According to DFT (PBEsol), Mg₂CdAsP [Pmm2] (3 + 3 superlattice) has a cell volume per atom of 20 Å3/atom.
At the MACE-MPA-0 (machine-learned potential) level, AlYO₃ [R-3c] shows a formation energy from the elements of -3.4 eV per atom. In experiments on AlYO3 (perovskite, Pnma), the formation enthalpy is -1813.4 kJ/mol (298 K).
According to DFT (PBEsol), Zr₂Sn₂S₄SeTe₃ [Pm] (2 + 2 superlattice) has a mass density of 5.236 g/cm3, an average distance from each atom to its closest neighbor of 2.648 Å, a unit-cell edge length a of 7.308 Å, a b lattice parameter of 8.083 Å, a c-axis length of 10.84 Å and a lattice angle β of the conventional cell of 90.51 °.
According to revPBE+D3(BJ), a sheet of InS (two layers, turned 180°, S over S) has a conduction band minimum below the vacuum level of 4.5 eV.
According to MACE-MPA-0 (machine-learned potential), In3GaAl2Sb3As3 [Pm] (2 + 2 superlattice) has a G_H of 22.23 GPa, a VRH Young's modulus of 58.05 GPa, a Hill-averaged Poisson ratio of 0.306, a Vickers hardness (empirical model) of 3.357 GPa, a longitudinal sound velocity v_l (polycrystalline) of 3.999 km/s and a transverse acoustic velocity v_T in polycrystalline form of 2.116 km/s.
At the DFT (PBEsol) level, a 2D sheet of CdSc₂Se₄ (two layers, parallel, Se over Sc) shows a computed minimum direct band gap of 1.360 eV.
According to r2SCAN meta-GGA, NiCuAl2 [P4/mmm] has an electronic density of states near the Fermi level (within about 0.4 eV) of 0.229 states/eV per atom.
According to r²SCAN+D3(BJ), a 2D sheet of SnSTe (two layers, turned 180°, Te over S) has an electronic density of states near the Fermi level (within about 0.2 eV) of 0.289 states/eV per atom and an interlayer binding energy E_b of the two sheets of 0.192 J m-2.
At the DFT (PBEsol) level, ZnCdHg₂S₄ [P3m1] (1 + 1 superlattice) shows a formation energy from the elements of -0.4 eV per atom.
At the HSEsol level, a 2D sheet of MgCl₂ (two layers, parallel, Cl over Cl) shows an IP of 9.2 eV.
At the DFT (PBE) level, TaN [I41md] shows a harmonic mean of the directional hole effective masses of 0.178 m_e.
According to DFT-LDA, Bi₂ScFeO₆ [R3] (2 + 2 superlattice) has a magnetization M of 0.5 μ_B/atom.